r2SCAN+rVV10 run on C13H15NO4S [P21] finished: m*_DOS (electrons) = 4.5 mₑ, 300 K effective density of conduction-band states NC = 2.4e+20 cm^-3, splitting between the lowest and second-lowest conduction bands = 0.07 eV, effective hole mass = 14 mₑ, valence band DOS mass = 14 mₑ, valence-band effective DOS at room temperature = 1.3e+21 cm^-3